First-principles data

Task: estimate the r2SCAN+rVV10 result for Ba- and Mo-codoped o-HfO₂ (Pca2₁), Ba at 6.25% and Mo at 6.25% of the cation sublattice (no applied stress, one SQS realization with cell contents Hf₂₈Ba₂Mo₂O₆₄).
Answer: mean Bader charge of Hf 2.73 e

Task: estimate the r2SCAN+rVV10 result for antipolar orthorhombic (Pbca) HfO2 with N on 3.12% of the anion sites and compensating vacancies on 1.56% of the O sites (clamped to the polar phase's (111) plane at -2% biaxial strain, in its own lowest orientation, Hf32O61N2 cell).
Answer: mean Bader charge of Hf 2.71 e, mean Bader charge of O -1.36 e and mean Bader charge of N -1.73 e

Q: What does r2SCAN+rVV10 give for Sn-substituted HfO₂ (monoclinic, P21/c) with a Sn cation fraction of 6.25% (film constrained in plane to the (001) net of the polar phase, biaxially strained by -2%, own lowest-energy orientation, alloy modeled by one Hf₃₀Sn₂O₆₄ SQS)?
A: The mean Bader charge of Hf is 2.71 e.

Q: What does r2SCAN+rVV10 give for non-polar orthorhombic (Pbcn) Hf0.5Zr0.5O2 with S on 6.25% of the anion sites (no applied stress, one SQS realization with cell contents Hf₁₆Zr₁₆O₆₀S₄)?
A: The mean Bader charge of Hf is 2.71 e, the mean Bader charge of Zr is 2.66 e, the mean Bader charge of O is -1.35 e and the mean Bader charge of S is -1.20 e.